Within PBEsol on rescaled r2SCAN geometries, brittle cleavage along a (0001) sheet of Ta solutes occupying Ru lattice sites in Ru (P6₃/mmc, no. 194) (5.26 Ta atoms/nm² (1 per 3 primitive surface cells), charge-neutral supercell, cleaved between atomic layers 2.13 Å apart) (remark: not checked against measurements) is found to have a relaxed W_sep (total for the two surfaces) of 5.81 J/m^2. gaseous TiCl4(py) (name: tetrachloro(pyridine)titanium) was studied in G0W0@ωB97X-D3(BJ)//ωB97X-D3(BJ) (remark: not checked against measurements), where its ionization energy of occupied level 1, counted from the highest, degenerate levels grouped equals 10.4 eV, its ionization energy of occupied level 2, counted from the highest, degenerate levels grouped equals 10.7 eV, its ionization energy of occupied level 3, counted from the highest, degenerate levels grouped equals 10.7 eV, its ionization energy of occupied level 4, counted from the highest, degenerate levels grouped equals 11.0 eV, its ionization energy of occupied level 5, counted from the highest, degenerate levels grouped equals 11.3 eV and its ionization energy of occupied level 6, counted from the highest, degenerate levels grouped equals 11.3 eV. Within DD-PBE0 on HSE06 geometries, a defect pair of a N substitutional on O and a Li substitutional on Mg in periclase (MgO) (charge -1, spin 1/2, about C4v symmetry, nucleus: Li with 5 O at 2.04 to 2.17 Å and 1 N at 2.23 Å, part of the defect, 2.23 Å from the atom with the most spin) is found to have an isotropic hyperfine constant a(⁷Li) of 9.64 MHz, a dipolar HFCC A_dip of ⁷Li (A∥ = A_iso + 2A_dip) of 3.72 MHz, a quadrupole coupling constant χ(⁷Li) of -0.02 MHz and an integrated spin magnetization in the atom's Voronoi volume of 0.037 electrons. Within rev-vdW-DF2, MoOCl₄ on Cl/Mo(321) at an Cl precoverage of 7.2 atoms/nm² (slab area 1.11 × 10⁻¹⁴ cm² per cell) (remark: this method missed its lab check on clean surfaces; an adsorbed state may be short-lived; it may split as it lands) is found to have a chemisorption or physisorption energy (negative if bound) of -2.91 eV and a coverage-induced change in adsorption energy from the clean surface (positive if weaker) of 3.96 eV. Within r2SCAN ΔSCF on r2SCAN+rVV10 geometries, an O atom (in a molecule with no bond to the surface; bonded to C and Hf) of intact adsorbed Hf(MeCp)2Me(OMe) on β-Si₃N₄(0001) (6.0 NH₂/nm², 6.0 NH/nm²) (areal coverage of 0.67 per square nanometer) (remark: its lab check passed, but had no case like this) is found to have an E_B(O 1s) (adsorbate-free surface E_vac = 0, calibrated to one experimental line) of 535.37 eV. A defect pair of Cu in an interstitial position and a Si substitutional on Hf in monoclinic HfO₂ (P2₁/c, no. 14) (charge +1, atom: Cu with 5 O at 1.93 to 2.21 Å, 1 Si at 2.34 Å and 1 Hf at 2.80 Å, part of the defect) was studied in HSE06 ΔSCF on r2SCAN geometries (remark: such values missed their lab check, which had only other elements), where its Cu 2p XPS chemical shift vs. Cu on the Hf site (q = -3) equals 2.57 eV. An O atom (bonded to 2 Ga and 1 Zn; 3.65 Å from the defect) at an O vacancy holding two H (charge +2; as one H on metal and a hydroxyl; the missing O was bonded to 1 In, 1 Ga and 1 Zn; nearest metals Ga at 2.1 Å, Zn at 2.2 Å, In at 2.7 Å, Ga at 2.8 Å and Zn at 3.1 Å) in amorphous In-Ga-Zn oxide (In:Ga:Zn = 1:4:1) was studied in r²SCAN (remark: such values missed their lab check; a learned potential made the glass), where its ¹⁷O quadrupolar coupling constant C_Q equals 5.39 MHz and its asymmetry η_Q of the quadrupole coupling tensor equals 0.41. a near-interface Si vacancy, SiO₂ on the polar faces of 4H SiC, model no. 4 (SiC side of interface 2 between C-face 4H-SiC(0001̄) and SiO₂, depth 6.4 Å, site with bonds to 4 C) was studied in HSE (remark: one site in one model; this method missed its lab check), where its (-2/-3) charge transition level above the VBM of amorphous SiO₂ equals 5.35 eV and its (-2/-3) charge transition level below the CBM of amorphous SiO₂ equals 2.12 eV. vacancy-compensated Lu-doped Pca2₁ HfO₂, Lu on 6.25% of cation sites and vacancies on 1.56% of O sites (film orientation (111), biaxial strain 0%, alloy model: one Hf₃₀Lu₂O₆₃ SQS, domain state: single, tensor axes: 1 = long axis, 3 = P direction from the fluorite reference) was studied in GGA-PBEsol (remark: not checked against measurements), where its elastic stiffness coefficient c11 (Voigt notation) equals 375 GPa, its elastic stiffness coefficient c22 (Voigt notation) equals 383 GPa, its elastic stiffness coefficient c33 (Voigt notation) equals 383 GPa, its elastic stiffness coefficient c23 (Voigt notation) equals 129 GPa, its elastic stiffness coefficient c13 (Voigt notation) equals 118 GPa and its elastic stiffness coefficient c12 (Voigt notation) equals 150 GPa. substitutional Ga on the As site near the interface of Al₂O₃ on cation-terminated In₀.₅Ga₀.₅As(001) (depth 8.0 Å into In₀.₅Ga₀.₅As from interface 1 (top cation-terminated In₀.₅Ga₀.₅As(001)/Al₂O₃ interface), bonded to 2 Ga and 2 In) was studied in HSE (remark: one site in one model), where its total spin magnetization in charge state 0 equals 0.00 Bohr magnetons, its shortest bond length of the Ga atom, to Ga, charge state 0 equals 2.406 Å and its partial charge of the gallium atom from intrinsic atomic orbitals, charge state 0 equals -0.17 e. V_O+N near the SiO₂-on-Si(001) interface (model 3) (distance from interface 1 into the Si: 0.3 Å) was studied in HSE (remark: one site in one model; a metastable level; includes a wider rearrangement of the stack; its depth differs with its charge; this method missed its lab check), where its ε(+1/0) − E_VBM, Si equals 0.75 eV. Within HSE, a defect pair of a Mg substitutional on Al and a F substitutional on O in alpha-Al₂O₃ (R3̄c, no. 167) (charge -1, spin 1/2, about C1 symmetry, nucleus: Al with 5 O at 1.83 to 2.04 Å, with the most spin) (remark: this charge is never the stable one; the isotropic part lacks core polarization) is found to have a smallest-magnitude principal component of A(²⁷Al) of 778 MHz, an intermediate-magnitude principal value of the ²⁷Al hyperfine tensor of 779 MHz and a ²⁷Al principal hyperfine constant A_ii (largest in magnitude) of 863 MHz. An O atom (bonded to 1 B at 1.35 Å, 1 Zr at 1.97 Å and 1 Ti at 2.13 Å; bonded to the added B; 1.7 Å into the monoclinic ZrO2(010) from the electrode's outer plane) at interstitial B (1.2 Å outside the electrode's outer plane) in a stack of O-enriched TiN(001)/monoclinic ZrO₂(010)/TiN(001) heterostructure (O excess of 5.5 nm⁻²) was studied in LAK ΔSCF on r2SCAN geometries (remark: atoms' shifts narrowly missed their lab check; one small model of the interface; includes a wider rearrangement of the stack), where its O 1s binding energy shift with respect to the same atom without the defect equals 1.89 eV. the aqueous cleavage of the Si-Si bond of Si(OH)3-SiH2F (a cluster model of silicon) by HF (3 further explicit waters, etchant at 1 mol/L, an alternative to the lowest path found, associative path) was studied in DLPNO-CCSD(T)/CBS//B3LYP-D4 plus ωB97M-V/SMD solvation (remark: this method missed its lab check), where its Δ‡G at 25 °C (greatest increase from the reactants or any preceding local minimum) equals 89.5 kJ mol⁻¹. Within r2SCAN+rVV10, trisilylamine adsorbed on hydroxylated hexagonal La2O3(0001), with 10.0 OH per nm² (molecularly adsorbed at 0.83 per nm²) (remark: one of several forms of this termination; the surface is metastable, as it has a lower form; a bond of the surface opens) is found to have a closest bonding distance of adsorbate H to surface La of 2.52 Å, a closest bonding distance of adsorbate Si to surface O of 1.67 Å, a largest change in d(Si–H) from the free to the adsorbed molecule of 0.129 Å and a largest change in d(Si–N) from the free to the adsorbed molecule of 0.039 Å. Within rev-vdW-DF2 with HSE06 band edges, K on Ce's site in ceria (CeO2) (Fm-3m) (with the pure elements as reservoirs) (remark: not checked against measurements) is found to have a formation energy (E_F = E_g/2) of 9.26 eV and an energetically most favorable charge state, Fermi level halfway between VBM and CBM of -3 e. The reaction O-H* + O-B(OEt)2* → (O)2B(OEt)* + EtOH (later ligand exchange; following O-H* + B(OEt)3 → O-B(OEt)2* + EtOH; the grafted B is bonded to one O of the surface) on OH-covered a-SiO₂ with 4.1 OH sites per nm² (simulation box cross-sectional area: 1.45 nm2) was studied in r2SCAN+rVV10 (remark: this method missed its lab check on barriers; one patch of a glass that a learned potential made), where its reaction barrier equals 0.94 eV, its reverse barrier height measured from the adsorbed product state equals 0.31 eV and its overall kinetic barrier (largest E_later − E_earlier over all pairs of states, counting desorption) equals 1.04 eV. Within GGA-PBEsol, polar orthorhombic (Pca21) ZrO2 with La on 12.5% of the cation sites and compensating vacancies on 3.12% of the O sites (clamped to the polar phase's (001) plane at +2% biaxial strain, in its own lowest orientation, one quasi-random Zr28La4O62 cell) (remark: not checked against measurements; the best-oriented polar phase is strongly distorted) is found to have a minimum pseudocubic lattice parameter of 5.078 Å, an intermediate pseudo-cubic cell parameter of 5.230 Å and a longest pseudocubic lattice parameter of 5.362 Å. Within TASK, V_O defect in the interface region of a-HfO₂ on a-SiO₂ (d_int = 0.8 Å (in a-SiO₂, from interface #1)) (remark: one site in one model; a metastable level in HSE06; a nearby site is lower; a lower state of another sort isn't counted; includes a wider rearrangement of the stack; an unsure charge correction; the same calculation in HSE06 missed its lab check) is found to have a (-1/-2) charge transition level above the VBM of amorphous HfO₂ of 4.11 eV. Within r2SCAN-D4//rev-vdW-DF2, solid Ba(C14H23)2(thf) (C14H23 has SMILES CC(C)c1cc(C(C)C)c(C(C)C)[cH-]1) (molecular crystal, space group C2/c, 2 formula units per primitive cell, hypothetical packing copied from the Sr analogue) (remark: the same calculation in rev-vdW-DF2 missed its lab check on differences between like compounds) is found to have a heat of sublimation at 298 K of 158.5 kJ mol⁻¹. Within ωB97X-D3(BJ), the product complex of the gas-phase ligand exchange ReF6 + TiCl4 → ReClF5 + TiCl3F (doublet) is found to have a r(Re–F) of the scissile bond of 4.70 Å, a Re-F Mayer bond order (bond broken by the reaction) of 0.00, a r(Ti–Cl) of the scissile bond of 4.34 Å, a Ti-Cl Mayer bond order (bond broken by the reaction) of 0.00, a Re–Cl distance (bond formed in the reaction) of 2.23 Å and a Mayer bond order (MBO) of the Re–Cl bond created during the reaction of 1.24. A Rh substitutional on Hf in HfO₄Zr (Pc, no. 7) (net magnetization 0 μB (q = -1), 1 μB (q = -2)) was studied in DD-r2SCAN (remark: a lower electronic state was found; such values missed their lab check), where its emission linewidth at 0 K for electron capture by the -1 charge state equals 0.61 eV. Within r2SCAN+rVV10//rev-vdW-DF2, the reaction SiH4* → SiH3* + H* on Si-terminated CoSi2(111) precovered with 3.4 (EtCp) per nm² (1.49 nm² cell) (remark: the same calculation in rev-vdW-DF2 missed its lab check on clean surfaces' barriers; the layer has a lower arrangement that the search missed; the barrier may be too high, as the path starts above the reactants' lowest state; DFT didn't follow the whole path) is found to have an activation energy from the adsorbed reactant of 0.97 eV and an energy of the activated complex relative to the reactant in the gas phase of 0.72 eV. Within DD-r2SCAN, Fe in an interstitial position in wurtzite GaN (net magnetization 4 μB (q = +2), 3 μB (q = +1)) (remark: such barriers missed their lab check, and real ones can be far lower) is found to have a classical barrier to electron trapping by the defect in charge state +2, from configuration-coordinate curves of 0.36 eV, a non-radiative electron-capture barrier by Marcus theory, starting from charge state +2 of 0.36 eV and a Marcus barrier height for hole trapping at the defect with charge +1 of 0.68 eV. Within HISS, a Sb substitutional on N in wurtzite AlN (P6₃mc, no. 186) (spin magnetic moments of 1 and 0 μB in charge states +5 and +4, respectively, metastable in charge state +4) (remark: one charge is never the lowest (negative U); the spin is unsure; an unsure charge correction; such values missed their lab check) is found to have a photon energy of vertical emission on electron capture at charge +5, if radiative of 4.08 eV and a vertical photoionisation energy for hole release from charge state +5 of 2.54 eV. Within ωB97M-V/SMD//B3LYP-D4, scission of the Ge–O linkage in Ge(GeH₃)₂(OH)–OGeH₃ (cluster representing the native oxide on Ge) by HF in water (with 3 extra explicit water molecules and 1 M etchant, via an associative route) (remark: this method missed its lab check) is found to have a Δ‡G at 25 °C (greatest increase from the reactants or any preceding local minimum) of 50.2 kJ mol⁻¹, a log10(k_Eyring/s⁻¹) per bond at 25 °C with 1 mol/L etchant of 4.0 and a decimal logarithm of the second-order Eyring rate coefficient per bond in dm³ mol⁻¹ s⁻¹ at 25 °C and infinite dilution of 4.0. A C atom (in CF2; bonded to 2 F, and to Cl and Si of the surface) of reacted CF2 (turned into CClF2 (with Cl from the slab, on Si)) on Si(111) slab with every first-layer Si singly terminated by Cl (areal coverage of 0.87 per square nanometer) was studied in PBEsol ΔSCF on r2SCAN+rVV10 geometries (remark: not checked against measurements; other products may be lower), where its E_B(C 1s) − E_B(C 1s of C bonded to 2 F in gas-phase CF₂) equals -3.37 eV. Within r2SCAN+rVV10, an O dangling bond (backed by one Si) with added H near the interface of amorphous SiO2 on monolayer MoS2 (d_int = 0.5 Å (in a-SiO₂, from interface #1)) (remark: one site in one model; a lower structure may be missing; the same calculation in HSE06 missed its lab check) is found to have a binding energy (positive if bound) relative to interstitial H 5.1 Å into the amorphous SiO2 (Fermi level at mid-gap of monolayer MoS2) of 3.36 eV and a binding energy (positive if bound) relative to interstitial H 5.1 Å into the amorphous SiO2 (Fermi level at the CBM of monolayer MoS2) of 3.08 eV. An In atom (bonded to 6 O; 3.46 Å from the defect) at interstitial H (charge -1; as H on metal; nearest metals Zn at 1.6 Å, In at 2.6 Å, Zn at 2.7 Å, Ga at 3.1 Å and Zn at 3.1 Å) in amorphous In-Ga-Zn oxide (In:Ga:Zn = 5:1:6) was studied in HSE06 on r2SCAN geometries (remark: such values missed their lab check, which had only other elements; a learned potential made the glass; usually not the lowest form at this charge; includes a lasting rearrangement of the glass), where its ¹¹⁵In quadrupole coupling C_Q (eQV_zz/h) equals -332 MHz. the reaction Hf(MeCp)(CH3)* → Hf(MeCp)* + CH3* on Hf/N-terminated HfN(100) was studied in rev-vdW-DF2 (remark: this method puts whole depositions too far uphill), where its ΔE of reaction with adsorbates at infinite separation equals 0.82 eV. Within ωB97M-V//ωB97X-D3(BJ), gaseous V(CH3NCH2)(N(CH3)2)3 (remark: a ground state's spin is unsure) is found to have a ground-state spin multiplicity (2S+1) of 3. *CHCHCCHO + *O → *CHCHCCO + *OH on Rh(100) was studied in rev-vdW-DF2 (remark: not checked against measurements), where its ΔE of reaction with adsorbates at infinite separation equals 0.15 eV.